DFT results

formula; space group; system; theory; remark; eigenvalue of A(²⁹Si) closest to zero [MHz]; intermediate-magnitude principal value of the ²⁹Si hyperfine tensor [MHz]; largest-magnitude principal component of A(²⁹Si) [MHz]
diamond cubic Si; Fd-3m; Al on Si's site next to interstitial Fe, charge +1, spin 2, about Cs symmetry, nucleus: Si with 3 Si at 2.35 to 2.36 Å, 1 Al at 2.46 Å and 1 Fe at 2.80 Å, 2.8 Å from the atom with the most spin; HSE06; the isotropic part lacks core polarization; -8.40; -8.64; -11.3